Simulation summary

When CdAl₄P₄Se [#160] is calculated with PET-OMat-S (machine-learned potential), the formation energy from the elements is -0.6 eV/atom.